First-principles data

We ran ωB97M-V//ωB97X-D3(BJ) on gaseous Mo(NtBu)2(OH)⁺ (cation of: bis(tert-butylimido)(hydroxo)molybdenum) and found that its spin multiplicity of the ground state is 1.
When gaseous B(OtBu)3 is calculated with PBE0-D3(BJ), the permanent dipole moment is 0.00 D, the HOMO energy level is -7.86 eV, the calculated HOMO–LUMO gap is 7.63 eV, the vibrational zero-point energy is 1010.4 kJ/mol, the absolute entropy at 298 K (standard state) is 583 J/(mol K) and the harmonic frequency of the mode with the highest IR intensity is 1221 cm^-1.
We ran LAK on r2SCAN geometries on an O atom (bonded to 1 Ga and 3 Zn at 1.89 to 2.17 Å) in amorphous InGaZnO4 (defect-free, quenched sample 5) (remark: such values missed their lab check; a learned potential made the glass) and found that its C_Q(¹⁷O) is 4.26 MHz.
We ran r2SCAN+rVV10//rev-vdW-DF2 on OH_ads → H_ads + O_ads on the (110) surface of molybdenum (remark: not checked against measurements) and found that its reaction energy for separately adsorbed reactants and products is -1.17 eV.